Simulation summary

According to r²SCAN on r²SCAN+rVV10 geometries, one triplet O2 molecule in hydrogenated amorphous carbon (a-C:H) with 36% H (modelled as C96H54) (at one cell's lowest site, centred 2.33 Å from the nearest atom of the undisturbed glass, closest contact O to H 2.41 Å) (remark: not checked against measurements; the glass is a bond-switching model; the search can miss sites where the gas takes an electron or reacts) has a solution energy E_sol (gas-phase reference, negative = bound) of -0.01 eV. According to r²SCAN+rVV10, one Xe atom in hydrogenated a-SiCN containing 21 atom % H (Si46N32C26H28 supercell) (at one cell's lowest site, centred 2.22 Å from the nearest atom of the undisturbed glass, closest contact Xe to H 2.30 Å) (remark: not checked against measurements; the glass is a bond-switching model) has a solution energy E_sol (gas-phase reference, negative = bound) of 0.94 eV and a solution-energy zero-point correction ΔE_ZPE of 0.02 eV. According to RPBE on r²SCAN geometries, Mn_N in Ta2N (P-31m, No. 162) (the lowest of the inequivalent sites, rich limits set by the pure elements or spontaneous vacancies, ignoring other compounds) (remark: not checked against measurements) has a solution energy of Mn under Ta-rich conditions, relative to bulk Mn of 3.66 eV and a solution energy of Mn under N-rich conditions, relative to bulk Mn of 6.01 eV. At the r²SCAN on r²SCAN+rVV10 geometries level, one Ne atom in Si3N4 in the amorphous state (at one cell's lowest site, centred 2.59 Å from the nearest atom of the undisturbed glass, closest contact Ne to N 2.63 Å) (remark: not checked against measurements; a learned potential made the glass) shows a solution energy E_sol (gas-phase reference, negative = bound) of 0.28 eV. At the r²SCAN on r²SCAN+rVV10 geometries level, one N2 molecule in compacted SiO2 glass (at one cell's lowest site, centred 2.83 Å from the nearest atom of the undisturbed glass, closest contact N to O 2.70 Å) (remark: not checked against measurements; the glass is a bond-switching model) shows a solution energy E_sol (gas-phase reference, negative = bound) of 0.33 eV. According to PBEsol on r²SCAN geometries, Na on Cu's site in CuAl2 (I4/mcm) (rich limits set by the pure elements or spontaneous vacancies, ignoring other compounds) (remark: not checked against measurements) has a solution energy of Na under Cu-rich conditions, relative to bulk Na of 3.03 eV and a solution energy of Na under Al-rich conditions, relative to bulk Na of 2.51 eV. At the r²SCAN+rVV10 on rescaled r²SCAN geometries level, H_i in V2AlC (P63/mmc, No. 194) (most stable site, H taken from H2 gas) (remark: not checked against measurements) shows an energy of solution ΔE_sol (ZPE not included) of 0.24 eV and an energy of dissolution (r2SCAN ZPVE included) of 0.27 eV. According to rev-vdW-DF2 on r²SCAN+rVV10 geometries, one Kr atom in ZrO2 in the amorphous state (at one cell's lowest site, centred 2.2 Å from the nearest atom of the undisturbed glass, closest contact Kr to O 2.64 Å) (remark: not checked against measurements; a learned potential made the glass) has a solution energy E_sol (gas-phase reference, negative = bound) of 1.85 eV. At the r2SCAN meta-GGA level, W interstitial in a-Hf41Si11N48 (relaxed from the largest voids, mean over sites) (remark: not checked against measurements; a learned potential made the glass) shows a formation energy with μ_W = E(bulk W) of 2.00 eV. At the PBE0-D3(BJ) on r²SCAN+rVV10 geometries level, one He atom in TiO2 in the amorphous state (at one cell's lowest site, centred 2.35 Å from the nearest atom of the undisturbed glass, closest contact He to O 2.41 Å) (remark: not checked against measurements; a learned potential made the glass) shows a solution energy E_sol (gas-phase reference, negative = bound) of 0.14 eV. According to r2SCAN meta-GGA, S_i in Al3Sc (Pm-3m, No. 221) (most stable site, S next to 5 Al, host Al displaced off the lattice sites, S taken from S2 gas) (remark: not checked against measurements) has an energy of solution ΔE_sol (ZPE not included) of 1.48 eV and a heat of solution with zero-point correction of 1.49 eV. According to r²SCAN on r²SCAN+rVV10 geometries, one He atom in fluorinated silicate glass (SiOF) containing 7 at.% F (Si36F8O68 cell) (at one cell's lowest site, centred 3.01 Å from the nearest atom of the undisturbed glass, closest contact He to F 3.01 Å) (remark: not checked against measurements; the glass is a bond-switching model) has a solution energy E_sol (gas-phase reference, negative = bound) of -0.01 eV. According to r2SCAN meta-GGA, Cu interstitial in a-Pd80Si20 (relaxed from the largest voids, mean over sites) (remark: not checked against measurements; a learned potential made the glass) has a formation energy with μ_Cu = E(bulk Cu) of 0.37 eV. At the HSE06 on r²SCAN geometries level, Ru interstitial in a-HfAl2O5 (charge +2, Fermi level at mid-gap, mean over cells' lowest sites) (remark: not checked against measurements; a learned potential made the glass; the glass settled further in some cells) shows a formation energy with μ_Ru set to the energy of an isolated Ru atom of -3.62 eV. At the r²SCAN on r²SCAN+rVV10 geometries level, one CH4 molecule in non-crystalline SiC hydrogenated to 42 at.% H (cell formula Si40C44H60) (at one cell's lowest site, centred 2.24 Å from the nearest atom of the undisturbed glass, closest contact H to H 2.03 Å) (remark: not checked against measurements; the glass is a bond-switching model) shows a solution energy E_sol (gas-phase reference, negative = bound) of 0.45 eV. At the optB86b-vdW on r²SCAN geometries level, W_i in Ti2AlN (P63/mmc, No. 194) (remark: not checked against measurements; a lower, disordered structure isn't counted) shows a heat of solution of W from bulk tungsten of 3.71 eV. At the r²SCAN+rVV10 level, one triplet O2 molecule in amorphous SiOCN with 11 at.% H (Si40O40N18C10H14 model) (at one cell's lowest site, centred 3.26 Å from the nearest atom of the undisturbed glass, closest contact O to H 2.99 Å) (remark: not checked against measurements; the glass is a bond-switching model; the search can miss sites where the gas takes an electron or reacts) shows a solution energy E_sol (gas-phase reference, negative = bound) of -0.33 eV and a solution-energy zero-point correction ΔE_ZPE of 0.02 eV. At the PBEsol on r²SCAN geometries level, Au_i in TiSi2 (Fddd, No. 70) (remark: not checked against measurements) shows a heat of solution of Au from bulk gold of 3.41 eV. According to r2SCAN meta-GGA, N trapped at a vacancy in V (Im-3m) (N next to 5 V, including the vacancy's formation, N taken from N2 gas) (remark: not checked against measurements; run without spin, though r2SCAN would give the crystal moments; a site further from the vacancy may bind it more) has an energy of solution ΔE_sol (ZPE not included) of -0.52 eV and a heat of solution with zero-point correction of -0.50 eV. According to PBE0-D3(BJ) on r²SCAN+rVV10 geometries, one Ne atom in Al2O3 in the amorphous state (at one cell's lowest site, centred 2.51 Å from the nearest atom of the undisturbed glass, closest contact Ne to O 2.60 Å) (remark: not checked against measurements; a learned potential made the glass) has a solution energy E_sol (gas-phase reference, negative = bound) of 0.31 eV. At the r2SCAN meta-GGA level, an isolated La atom dissolved in sp²-bonded a-BN (charge +1, Fermi level at mid-gap, mean over cells' lowest sites) (remark: not checked against measurements; the glass is a bond-switching model; the glass settled further in some cells) shows a formation energy with μ_La = E(bulk La) of -3.19 eV and a formation energy with μ_La set to the energy of an isolated La atom of -7.12 eV. According to rev-vdW-DF2 on r²SCAN+rVV10 geometries, one Ne atom in amorphous carbon-doped silicon oxide (SiCOH) with a methyl/Si molar ratio of one third (represented by Si30C10O55H30) (at one cell's lowest site, centred 2.41 Å from the nearest atom of the undisturbed glass, closest contact Ne to H 2.53 Å) (remark: not checked against measurements; the glass is a bond-switching model) has a solution energy E_sol (gas-phase reference, negative = bound) of -0.09 eV. According to RPBE on r²SCAN geometries, Si_N in Ti2N (P42/mnm, No. 136) (rich limits set by the pure elements or spontaneous vacancies, ignoring other compounds) (remark: not checked against measurements) has a solution energy of Si under Ti-rich conditions, relative to bulk Si of 1.10 eV and a solution energy of Si under N-rich conditions, relative to bulk Si of 4.65 eV. According to PBEsol on rescaled r²SCAN geometries, the bound F–vacancy pair, with the vacancy on the Ta site, in TaN (P-6m2, No. 187) (F next to 2 Ta and 4 N, including the vacancy's formation, F taken from F2 gas, removed Ta referred to the pure element) (remark: not checked against measurements) has an energy of solution ΔE_sol (ZPE not included) of 1.45 eV and an energy of dissolution (r2SCAN ZPVE included) of 1.51 eV. According to r2SCAN meta-GGA, the bound H–vacancy pair, with the vacancy on the Ta site, in Ta2AlC (P63/mmc, No. 194) (H next to 1 Al and 2 Ta, including the vacancy's formation, H taken from H2 gas, removed Ta referred to the pure element) (remark: not checked against measurements) has an energy of solution ΔE_sol (ZPE not included) of 3.26 eV and a heat of solution with zero-point correction of 3.34 eV. According to HSE06 on r²SCAN geometries, low-density a-SiO2 with one extra Na atom (charge 0, mean over cells' lowest sites) (remark: not checked against measurements; the glass is a bond-switching model; charge or spin leaves the guest in some cells) has a formation energy with μ_Na set to the energy of an isolated Na atom of -0.05 eV. At the optB86b-vdW on r²SCAN geometries level, Mo_i in CoSi2 (Fm-3m, No. 225) (remark: not checked against measurements) shows a heat of solution of Mo from bulk molybdenum of 0.33 eV. According to PBEsol on rescaled r²SCAN geometries, the bound N–vacancy pair, with the vacancy on the Al site, in TiAl3 (I4/mmm, No. 139) (the lowest of the inequivalent Al sites, N next to 3 Al and 2 Ti, including the vacancy's formation, N taken from N2 gas, removed Al referred to the pure element) (remark: not checked against measurements) has an energy of solution ΔE_sol (ZPE not included) of 0.52 eV and an energy of dissolution (r2SCAN ZPVE included) of 0.53 eV. According to PBEsol on r²SCAN geometries, Mo interstitial in a-Si2N2O (charge +3, Fermi level at mid-gap, mean over cells' lowest sites) (remark: not checked against measurements; a learned potential made the glass; the guest binds to a flaw of the glass in some cells) has a formation energy with μ_Mo = E(bulk Mo) of 6.55 eV and a formation energy with μ_Mo set to the energy of an isolated Mo atom of -0.57 eV. At the PBEsol on r²SCAN geometries level, an extra Ir atom in fluorosilicate glass (SiOF) with 7% F (charge -1, Fermi level at mid-gap, mean over cells' lowest sites) (remark: not checked against measurements; the glass is a bond-switching model) shows a formation energy with μ_Ir = E(bulk Ir) of 6.12 eV and a formation energy with μ_Ir set to the energy of an isolated Ir atom of -2.26 eV. According to DD-PBE0 on r²SCAN geometries, Zn interstitial in a-Si3N4 (charge +2, Fermi level at mid-gap, mean over cells' lowest sites) (remark: not checked against measurements; a learned potential made the glass; the guest binds to a flaw of the glass in some cells) has a formation energy with μ_Zn set to the energy of an isolated Zn atom of -0.03 eV. At the rev-vdW-DF2 on r²SCAN+rVV10 geometries level, one Ne atom in BPSG oxide with atomic ratios B/Si = 3/14 and P/Si = 2/14 (simulation cell Si28B6P4O75) (at one cell's lowest site, centred 3.05 Å from the nearest atom of the undisturbed glass, closest contact Ne to O 3.05 Å) (remark: not checked against measurements; the glass is a bond-switching model) shows a solution energy E_sol (gas-phase reference, negative = bound) of -0.12 eV.